CrCoO<sub>3</sub> in #148
functional: DFT (r2SCAN)
incompressibility: 248 GPa

IrOsBaP<sub>2</sub> in #119
functional: DFT (r2SCAN)
incompressibility: 109 GPa

Be<sub>2</sub>NiCo in #139
functional: DFT (r2SCAN)
incompressibility: 209 GPa

Tl2HgS4 in I-42m
functional: DFT (r2SCAN)
incompressibility: 29 GPa

HfBaSe<sub>3</sub> in #14
functional: DFT (r2SCAN)
incompressibility: 32 GPa

Si<sub>3</sub>C<sub>4</sub>P in #215
functional: DFT (PBEsol)
incompressibility: 228 GPa

Pd<sub>12</sub>P<sub>2</sub>H<sub>5</sub> in #25
functional: DFT (r2SCAN)
incompressibility: 166 GPa

delta-SnAu in #194
functional: DFT (r2SCAN)
incompressibility: 86 GPa